Calculated properties

Calculations on LiMg<sub>4</sub>Cd<sub>2</sub>Ga (101) (I4/mcm) with DFT-r2SCAN yield an E<sub>vac</sub> − E<sub>F</sub> of 3.75 eV.